{"formula": "CGaTi₃", "sg": "Cmcm", "case": "gap: HSE06", "xc": "r2SCAN, with independent particles", "thickness for OD 3 at 193 nm [nm]": 43, "refractive index n of the film at 193 nm": 1.85, "extinction coefficient κ of the film at a wavelength of 193 nm": 2.45}
{"formula": "B2 CoGa", "sg": "Pm-3m", "case": "gap: HSE06", "xc": "r2SCAN, with independent particles", "thickness for OD 3 at 193 nm [nm]": 33, "refractive index n of the film at 193 nm": 3.05, "extinction coefficient κ of the film at a wavelength of 193 nm": 2.99}